Simulation summary

* La2Ti2O7 [Cmc21], Ce substituting for La (7-fold site), 1 in 8: GGA-PBE net magnetic moment of the simulation cell (spin only) 0.999 μB, maximum atom-resolved spin moment 0.734 μB
* GaAl$_{5}$N$_{6}$ [P31m], Cd on the Al site (site 2 of 2), Cd doping level: 20%: r2SCAN+rVV10 (remark: doubtful) net magnetic moment of the simulation cell (spin only) 1 μB
* NbTiO$_{4}$ [I$\bar{4}$m2], Hf on the Ti site, substitution level 1/5: GGA-PBEsol net magnetic moment of the simulation cell (spin only) 3.005 μB, maximum atom-resolved spin moment 0.359 μB
* NbPb$_{2}$ScO$_{6}$ [Amm2], neutral Nb self-interstitial, simulation box of 30 atoms: GGA-PBEsol (remark: doubtful: the moment doesn't fit the electron count, so bands are partly filled on this k-mesh) net magnetic moment of the simulation cell (spin only) 0.875 μB, maximum atom-resolved spin moment 0.635 μB
* ordered InP$_{0.6}$As$_{0.4}$ [Cm], neutral missing P atom (site 2 of 3), simulation box of 30 atoms: LDA (remark: doubtful) net magnetic moment of the simulation cell (spin only) 0.000 μB, maximum atom-resolved spin moment 0.000 μB
* AlInMgO$_{4}$ [Imma], Zn on the Al site, substitution level 1/4: GGA-PBEsol (remark: doubtful: the moment doesn't fit the electron count, so bands are partly filled on this k-mesh) net magnetic moment of the simulation cell (spin only) 0.622 μB, maximum atom-resolved spin moment 0.071 μB
* beta-yttrium pyrosilicate [C2/m], Al on the Si site, substitution level 1/6: GGA-PBE net magnetic moment of the simulation cell (spin only) 1 μB, maximum atom-resolved spin moment 0.320 μB
* MoCaBa$_{2}$O$_{6}$ [I4/m], neutral missing Mo atom, simulation box of 40 atoms: PBE+U net magnetic moment of the simulation cell (spin only) 6.001 μB, maximum atom-resolved spin moment 0.775 μB
* SnSiO4 [P21], Cl substituting for O (site 3 of 8), 1 in 16: PBE+D3 (remark: doubtful) net magnetic moment of the simulation cell (spin only) 0.407 μB, maximum atom-resolved spin moment 0.110 μB
* ordered In$_{0.5}$Al$_{0.25}$Ga$_{0.25}$Te [P3m1], Ge on the Al site, substitution level 1/4: LDA (remark: doubtful: the moment doesn't fit the electron count, so bands are partly filled on this k-mesh) net magnetic moment of the simulation cell (spin only) 0.556 μB, maximum atom-resolved spin moment 0.124 μB
* Al$_{2}$NP [P3m1], neutral missing P atom, -2% biaxial strain in the (0001) plane of the ordered structure, 36-atom supercell: GGA-PBEsol net magnetic moment of the simulation cell (spin only) 0.925 μB, maximum atom-resolved spin moment 0.099 μB
* InGaSe2 [P-6m2], neutral Se-on-Ga antisite, 32-atom cell: PBE+D3(BJ) net magnetic moment of the simulation cell (spin only) 1 μB, maximum atom-resolved spin moment 0.228 μB
* sodium chromite (NaCrO$_{2}$) [C2/m], neutral Cr antisite on the Na site, simulation box of 32 atoms: r²SCAN net magnetic moment of the simulation cell (spin only) 5 μB, maximum atom-resolved spin moment 4.301 μB
* nickel orthotellurate (Ni$_{3}$TeO$_{6}$) [R3], Cl on the O site (site 2 of 2), substitution level 1/24: r²SCAN (remark: not the ground state) net magnetic moment of the simulation cell (spin only) 23.07 μB, maximum atom-resolved spin moment 1.646 μB
* ZnAl6SiN8 [Pm], neutral Al vacancy (site 1 of 4), 32-atom cell: GGA-PBE net magnetic moment of the simulation cell (spin only) 3 μB, maximum atom-resolved spin moment 0.531 μB
* ordered Ga$_{1.5}$Al$_{0.5}$O$_{3}$ [R3], Cd on the Al site, substitution level 1/4: PW91 (remark: doubtful: a missing or small moment may come from starting with too little spin, or none) net magnetic moment of the simulation cell (spin only) 0.000 μB, maximum atom-resolved spin moment 0.000 μB
* ordered MoS$_{1.5}$Se$_{0.5}$ [P3m1], neutral Mo self-interstitial, simulation box of 24 atoms: r²SCAN (remark: doubtful: the moment doesn't fit the electron count, so bands are partly filled on this k-mesh) net magnetic moment of the simulation cell (spin only) 0.875 μB, maximum atom-resolved spin moment 0.386 μB
* ordered In$_{0.5}$Ga$_{0.25}$Al$_{0.25}$Sb [P1], neutral missing Al atom, simulation box of 32 atoms: AM05 (remark: doubtful) net magnetic moment of the simulation cell (spin only) 0.089 μB, maximum atom-resolved spin moment 0.025 μB
* ordered LiGa$_{0.5}$Al$_{0.5}$Te$_{2}$ [I$\bar{4}$], neutral Li antisite on the Ga site, simulation box of 32 atoms: GGA-PBE (remark: doubtful: the moment doesn't fit the electron count, so bands are partly filled on this k-mesh) net magnetic moment of the simulation cell (spin only) 1.259 μB, maximum atom-resolved spin moment 0.084 μB
* ordered Zr$_{0.5}$Hf$_{0.5}$O$_{2}$ [I$\bar{4}$m2], neutral missing Hf atom, simulation box of 30 atoms: LDA net magnetic moment of the simulation cell (spin only) 4 μB, maximum atom-resolved spin moment 0.630 μB
* Al$_{3}$Na$_{7}$O$_{8}$ [P$\bar{1}$], neutral missing Al atom (site 1 of 3), simulation box of 36 atoms: GGA-PBEsol net magnetic moment of the simulation cell (spin only) 3 μB, maximum atom-resolved spin moment 0.792 μB
* CuBS2 [I-42d], neutral B-on-Cu antisite, 32-atom cell: GGA-PBE (remark: doubtful) net magnetic moment of the simulation cell (spin only) 0.370 μB, maximum atom-resolved spin moment 0.093 μB
* copper chromium disulfide (CuCrS$_{2}$) [R3m], neutral H interstitial, simulation box of 28 atoms: GGA-PBEsol net magnetic moment of the simulation cell (spin only) 20 μB, maximum atom-resolved spin moment 2.796 μB
* pyrite FeS2 [Pa-3], Mn substituting for Fe, 1 in 8: RPBE net magnetic moment of the simulation cell (spin only) 1 μB, maximum atom-resolved spin moment 1.239 μB
* silicon dioxide (SiO$_{2}$) [P1], Ga on the Si site (site 4 of 4), substitution level 1/8: revTPSS net magnetic moment of the simulation cell (spin only) 1 μB, maximum atom-resolved spin moment 0.191 μB
* Zn$_{5}$MgO$_{6}$ [P3m1], Cu on the Zn site (site 1 of 5), substitution level 1/15: GGA-PBE net magnetic moment of the simulation cell (spin only) 0.999 μB, maximum atom-resolved spin moment 0.562 μB
* MnMg$_{3}$Te$_{4}$ [P$\bar{4}$m2], neutral H interstitial, simulation box of 32 atoms: LDA net magnetic moment of the simulation cell (spin only) 1 μB, maximum atom-resolved spin moment 3.864 μB
* Ga2AlN3 [P3m1], neutral Al vacancy (site 2 of 2), 36-atom cell: GGA-PBE net magnetic moment of the simulation cell (spin only) 3 μB, maximum atom-resolved spin moment 0.466 μB
* Ba2BiTaO6 [Pm], neutral H interstitial, 30-atom cell: GGA-PBE (remark: doubtful: the moment doesn't fit the electron count, so bands are partly filled on this k-mesh) net magnetic moment of the simulation cell (spin only) 0.667 μB, maximum atom-resolved spin moment 0.156 μB
* indium(I) chloride (InCl) [Cmcm], neutral H interstitial, simulation box of 24 atoms: r²SCAN net magnetic moment of the simulation cell (spin only) 1 μB, maximum atom-resolved spin moment 0.153 μB
* ordered W$_{0.25}$Mo$_{0.75}$Se$_{2}$ [Pmm2], neutral Mo antisite on the Se site (site 4 of 4), simulation box of 24 atoms: GGA-PBEsol net magnetic moment of the simulation cell (spin only) 2 μB, maximum atom-resolved spin moment 1.990 μB
* Mg$_{7}$S$_{6}$Se [Imm2], Sb on the S site (site 2 of 3), Sb doping level: 8.33%: PBEsol0 (remark: doubtful: the k-mesh, or the interpolation on it, may be too coarse) net magnetic moment of the simulation cell (spin only) 0.500 μB, maximum atom-resolved spin moment 0.163 μB